Crystal	Space group	Method	Remark	Mixing enthalpy with respect to Fm-3m PtSi2 and Fm-3m PtGe2 [meV atom⁻¹]
cubic ordered PtSi0.75Ge1.25	No. 215	DFT (LDA)	doubtful	20.67